DFT results

CaSnZr2O6 (space group P4/mmm, No. 123) was studied in DFT-PBE, where its volume equals 14.3 Å³/atom.